Calculated properties

| compound | space group | system | method | energy difference ΔE with respect to the unstrained lattice [meV per atom] | ⟨σ$_∥$⟩ (tension positive) [GPa] |
|---|---|---|---|---|---|
| tetragonal MgZn$_3$O$_4$ | I$\bar{4}$2m | (100)-plane biaxial strain: -3% | r2SCAN meta-GGA | 7.557 | -3.566 |